DFT results

At the DD-RSH-CAM level, a potassium atom occupying an indium lattice site in InAl$_7$N$_8$ (space group Cm) (an ordered alloy) shows a K–N nearest-neighbour bond length for charge -1 of 2.26 angstrom, a displacement of K from the lattice site in charge state -1 of 0.23 angstrom, a K–N nearest-neighbour bond length for charge -2 of 2.34 angstrom and a displacement of K from the lattice site in charge state -2 of 0.18 angstrom.